First-principles data

optB86b-vdW predicts that HfSSe on ZrS2 with the Se plane at the interface (Se-Hf-S upward), AbC BcA stacking (sites lettered from the bottom, anions in capitals, strained to a common lattice) (remark: not checked against measurements) has an electrostatic potential difference (vacuum above minus vacuum below) of 57.0 mV, a rigid-layer shear mode frequency of 11.0 cm⁻¹ and an interlayer breathing frequency ωLB in the rigid-layer model of 33.6 cm⁻¹.